First-principles data

Within r²SCAN, Ru substituting for Sc at the Al3Sc(111)/Ta-terminated WC-type TaN(0001) coincidence interface (solute in place of Sc, 3.6 Å away from the interface plane, areal density one solute per 0.87 nm², 1:4 cell matching, rotation angle 0°, TaN in-plane strains of -1.6% and -1.6%) (remark: not checked against measurements; an idealized interface, with no sites tried inside the TaN) is found to have a solute binding energy relative to a substitutional site in bulk Al3Sc, negative if bound of -0.01 eV. Within r²SCAN, substitutional Co on Sc sites at the Al3Sc(111)/O-terminated α-quartz SiO2(0001) coincidence interface (one impurity atom per 0.87 nm², near-coincidence match of 3:4 surface cells, in-plane rotation 30°, misfit accommodated by straining SiO2 1.7% and 1.7%) (remark: not checked against measurements; an idealized interface, with no sites tried inside the SiO2; the partner has distorted; a lower structure may exist; the solute relaxes over 1 Å off that site) is found to have a lowest segregation energy, referenced to a substitutional site in bulk Al3Sc (negative values favour segregation) of -1.43 eV.